At the vdW-DF-cx level, a neutral Pt vacancy in RuPtNi2Al4 (P4mm) (32-atom cell, from the pure elements) (remark: doubtful: it includes the strain energy of another functional's geometry) shows an energy of formation of 1.89 eV.

According to LDA, V_Cu^{×} (site 2 of 2) in Cu3Si (copper silicide) (#59) (32-atom cell, Si-rich growth conditions) (remark: doubtful: it includes the strain energy of another functional's geometry) has an energy of formation of 1.06 eV.

At the r2SCAN level, V_B^{×} in alpha-MoB2 (#191) (24-atom cell, Mo-rich growth conditions) shows an energy of formation of -0.82 eV.

According to PET-OMAD-S (machine-learned potential), a neutral Ti vacancy (next to 2 Cu, 8 Ti and 2 Zn) in Ti6CuZn (P4/mmm) (32-atom cell, from the pure elements) has an energy of formation of 1.65 eV.